Task: estimate the OFR2 result for C replacing O (CO) in tetragonal tin monoxide (substitution level 1/16) (remark: doubtful: it includes the strain energy of another functional's geometry).
Answer: substitution energy 5.81 eV

Q: What does DFT-LDA give for In substituting for Sn in Ca3ZnAl3Sn2 (space group P31m) (1 in 12) (remark: doubtful: it includes the strain energy of another functional's geometry)?
A: The substitution energy is 0.41 eV.

Q: What does DFT-LDA give for Na substituting for Zn in rock-salt ZnO (space group Fm-3m) (1 in 27) (remark: doubtful: it includes the strain energy of another functional's geometry)?
A: The substitution energy is 0.17 eV.

Task: estimate the HSE06 hybrid DFT result for Ge replacing C (GeC) (site 3 of 3) in Sn3Si4C3 (space group P1) (substitution level 1/9) (remark: doubtful: it includes the strain energy of another functional's geometry).
Answer: substitution energy -0.48 eV

Task: estimate the revTPSS result for Ge replacing Cr (GeCr) in A15 trichromium silicide (substitution level 1/24) (remark: doubtful: it includes the strain energy of another functional's geometry).
Answer: substitution energy 1.81 eV

Task: estimate the HSE06 hybrid DFT result for Zn replacing Al (ZnAl) (7-fold site) in Mg2La3Al7 (space group R-3m) (substitution level 1/28).
Answer: substitution energy 0.05 eV

Q: What does HSE06 hybrid DFT give for Ag substituting for Ti in Ti2MoSb (space group P4/mmm) (1 in 16)?
A: The substitution energy is 2.23 eV.

Q: What does HSE06 hybrid DFT give for Cl substituting for O (5-fold site) in Sr2ZnTeO6 (space group C2/m) (1 in 24) (remark: doubtful: it includes the strain energy of another functional's geometry)?
A: The substitution energy is 3.65 eV.

Q: What does r²SCAN+D3(BJ)-ATM give for Zn substituting for Ga (site 4 of 5) in In3Ga5Se6S2 (space group Pm) (1 in 10)?
A: The substitution energy is 0.63 eV.

Task: estimate the HSE06 hybrid DFT result for Pt replacing Pd (PtPd) in La2Pd2Pb (space group P4/mbm) (substitution level 1/12).
Answer: substitution energy -0.50 eV

Q: What does r2SCAN meta-GGA give for Mg replacing Pt (MgPt) in Cu3Au-type PtCu3 (substitution level 1/8)?
A: The substitution energy is 0.22 eV.

Task: estimate the DFT-LDA result for Ge replacing Sb (GeSb) in Y4As3Sb (space group Cmmm) (substitution level 1/4) (remark: doubtful: it includes the strain energy of another functional's geometry).
Answer: substitution energy 0.96 eV

Task: estimate the r2SCAN meta-GGA result for Ge replacing In (GeIn) (site 1 of 2) in In3GaAl2Sb6 (space group P2) (substitution level 1/6) (remark: doubtful).
Answer: substitution energy 1.22 eV

Q: What does DFT (PBEsol) give for Ca replacing Ba (CaBa) in BaAuZn2Ga (space group I4mm) (substitution level 1/5)?
A: The substitution energy is 0.11 eV.

Q: What does rev-vdW-DF2 give for Hf replacing Ta (HfTa) (next to 7 Al, 5 Cu, 1 Ta and 3 W) in Ta3WCu4Al4 (space group Cm) (substitution level 1/9) (remark: doubtful: it includes the strain energy of another functional's geometry)?
A: The substitution energy is -0.41 eV.

Q: What does rev-vdW-DF2 give for Ba replacing Sr (BaSr) in SrGaSi (space group I41md) (substitution level 1/10) (remark: doubtful: it includes the strain energy of another functional's geometry)?
A: The substitution energy is 0.19 eV.

Q: What does DFT (PBEsol) give for Cu replacing W (CuW) in ReO3-type tungsten(VI) oxide (substitution level 1/8) (remark: doubtful)?
A: The substitution energy is 11.80 eV.

Task: estimate the r2SCAN meta-GGA result for Sb substituting for Ge in Zn2GeO4 (space group R-3) (1 in 6) (remark: doubtful).
Answer: substitution energy 2.86 eV

Q: What does WC give for Bi replacing Ru (BiRu) (site 1 of 2) in Ba4Ru3O10 (space group Cmce) (substitution level 1/6) (remark: doubtful: it includes the strain energy of another functional's geometry)?
A: The substitution energy is 1.98 eV.

Q: What does r2SCAN meta-GGA give for Nb substituting for V (next to 4 Al, 1 Mn and 9 V) in V4MnAl (space group P4/mmm) (1 in 16)?
A: The substitution energy is 0.32 eV.

Task: estimate the r²SCAN+SOC result for Li replacing Zn (LiZn) (next to 1 Ge and 4 Zn) in Sr2Zn5Ge3 (space group Cmm2) (substitution level 1/15).
Answer: substitution energy 0.36 eV

Q: What does r²SCAN+rVV10 give for S replacing O (S_O) in A-site-ordered perovskite CaMn3V4O12 (substitution level 1/24)?
A: The substitution energy is 4.16 eV.

Q: What does HSE06 hybrid DFT give for Li replacing Mo (LiMo) in molybdenum diphosphide (space group Cmc21) (substitution level 1/12)?
A: The substitution energy is 2.63 eV.

Q: What does rev-vdW-DF2 give for Al replacing Sc (AlSc) (site 3 of 4) in YSc7N8 (space group Pmmm) (substitution level 1/14) (remark: doubtful: it includes the strain energy of another functional's geometry)?
A: The substitution energy is 2.59 eV.